In3PAs2 (space group Cm, monoclinic), neutral vacant In site (VIn) (site 5 of 6), periodic cell with 36 atoms by DFT (r2SCAN) → average outward breathing displacement of the defect's nearest neighbours -0.187 Å, max. displacement of host atoms 0.283 Å
In2NAs (space group P1, triclinic), neutral vacant N site (VN) (site 3 of 3), periodic cell with 24 atoms by DFT (r2SCAN) → average outward breathing displacement of the defect's nearest neighbours -0.067 Å, max. displacement of host atoms 0.578 Å
Zn8Ti3Zr (space group P3m1, trigonal), neutral vacant Ti site (VTi) (next to 3 Ti, 12 Zn and 1 Zr), periodic cell with 36 atoms by DFT (r2SCAN) → average outward breathing displacement of the defect's nearest neighbours 0.004 Å, max. displacement of host atoms 0.067 Å
InAuNi4 (space group F-43m, cubic), neutral Ni-on-In antisite (NiIn), periodic cell with 24 atoms by DFT (r2SCAN) (remark: not the ground state; doubtful) → average outward breathing displacement of the defect's nearest neighbours -0.042 Å, max. displacement of host atoms 0.122 Å
Pb4S3Te (space group Amm2, orthorhombic), neutral vacant Te site (VTe), periodic cell with 32 atoms by DFT (r2SCAN) → average outward breathing displacement of the defect's nearest neighbours -0.174 Å, max. displacement of host atoms 0.440 Å
Al2Pt7Ca3 (space group C2/m, monoclinic), neutral Pt-on-Ca antisite (PtCa) (20-fold site), periodic cell with 36 atoms by DFT (r2SCAN) → average outward breathing displacement of the defect's nearest neighbours -0.057 Å, max. displacement of host atoms 0.329 Å
LaCsTe2 (space group R-3m, rhombohedral), neutral vacant Cs site (VCs), periodic cell with 28 atoms by DFT (r2SCAN) → average outward breathing displacement of the defect's nearest neighbours 0.020 Å, max. displacement of host atoms 0.124 Å
InMg7 (space group Fm-3m, cubic), neutral vacant Mg site (VMg) (next to 12 Mg), periodic cell with 64 atoms by DFT (r2SCAN) → average outward breathing displacement of the defect's nearest neighbours 0.003 Å, max. displacement of host atoms 0.029 Å
AlNbO4 (aluminium niobate) (space group C2/c, monoclinic), neutral vacant Nb site (VNb), periodic cell with 24 atoms by DFT (r2SCAN) → average outward breathing displacement of the defect's nearest neighbours 0.218 Å, max. displacement of host atoms 0.378 Å
InPd2Th2 (space group P4/mbm, tetragonal), neutral vacant In site (VIn), periodic cell with 30 atoms by DFT (r2SCAN) → average outward breathing displacement of the defect's nearest neighbours 0.004 Å, max. displacement of host atoms 0.098 Å
Mg3Ca4 (space group R-3, rhombohedral), neutral vacant Ca site (VCa) (next to 2 Ca and 6 Mg), periodic cell with 28 atoms by DFT (r2SCAN) → average outward breathing displacement of the defect's nearest neighbours -0.461 Å, max. displacement of host atoms 0.615 Å
ZrHfCa2Sb4 (space group P2/m, monoclinic), neutral Zr-on-Hf antisite (ZrHf), periodic cell with 32 atoms by DFT (r2SCAN) → average outward breathing displacement of the defect's nearest neighbours 0.020 Å, max. displacement of host atoms 0.021 Å
Ca3Au2Zn9 (space group C2/m), neutral Ca vacancy (next to 2 Au and 14 Zn), 28-atom cell by DFT (r2SCAN) → average outward breathing displacement of the defect's nearest neighbours -0.053 Å, max. displacement of host atoms 0.157 Å
IrIn5 (space group I4/mcm), neutral In vacancy (9-fold site), 24-atom cell by DFT (r2SCAN) → average outward breathing displacement of the defect's nearest neighbours -0.169 Å, max. displacement of host atoms 1.428 Å
In2Cu9Mg (space group C2/m, monoclinic), neutral vacant Cu site (VCu) (site 2 of 3), periodic cell with 36 atoms by DFT (r2SCAN) → average outward breathing displacement of the defect's nearest neighbours -0.096 Å, max. displacement of host atoms 0.172 Å
TaPd5Zn4 (space group P4/mmm), neutral Ta vacancy, 40-atom cell by DFT (r2SCAN) (remark: doubtful: the cell, or its vacuum, may be too small for this result) → average outward breathing displacement of the defect's nearest neighbours -0.057 Å
AlCu6Mg (space group P-6m2, hexagonal), neutral Al-on-Cu antisite (AlCu) (site 1 of 2), periodic cell with 24 atoms by DFT (r2SCAN) → average outward breathing displacement of the defect's nearest neighbours 0.021 Å, max. displacement of host atoms 0.091 Å
Rh2MnTeO8 (space group P2/m, monoclinic), neutral Mn-on-Rh antisite (MnRh), periodic cell with 24 atoms by DFT (r2SCAN) → average outward breathing displacement of the defect's nearest neighbours -0.060 Å, max. displacement of host atoms 0.129 Å
Rh2Pd7 (space group P-31m), neutral Rh vacancy, 27-atom cell by DFT (r2SCAN) → average outward breathing displacement of the defect's nearest neighbours -0.037 Å, max. displacement of host atoms 0.087 Å
Al2CuTa (space group P4/mmm, tetragonal), neutral vacant Al site (VAl), periodic cell with 32 atoms by DFT (r2SCAN) → average outward breathing displacement of the defect's nearest neighbours -0.029 Å, max. displacement of host atoms 0.116 Å
cubic perovskite TlMnCl3 (space group Pm-3m), neutral Tl vacancy, 30-atom cell by DFT (r2SCAN) → average outward breathing displacement of the defect's nearest neighbours 0.088 Å, max. displacement of host atoms 0.159 Å
InBPAs (space group Pmm2, orthorhombic), neutral vacant In site (VIn), periodic cell with 32 atoms by DFT (r2SCAN) → average outward breathing displacement of the defect's nearest neighbours -0.228 Å, max. displacement of host atoms 0.472 Å
Y3Sc2InN6 (space group P-3m1), neutral Y-on-Sc antisite, 36-atom cell by DFT (r2SCAN) → average outward breathing displacement of the defect's nearest neighbours 0.072 Å, max. displacement of host atoms 0.084 Å
AlZn7 (space group C2/m, monoclinic), neutral vacant Al site (VAl), periodic cell with 32 atoms by DFT (r2SCAN) → average outward breathing displacement of the defect's nearest neighbours -0.056 Å, max. displacement of host atoms 0.077 Å